DFT results

hydrogen interstitial in a-InGaZnO4, per-site values, averaged | DFT-r2SCAN (remark: a learned potential made the glass; not checked against measurements; some of its traps are shallow in r2SCAN, and may ionise in a larger cell) | formation energy difference ΔEf (OH adjacent to two trapped electrons − hydride, q = -1): -0.30 eV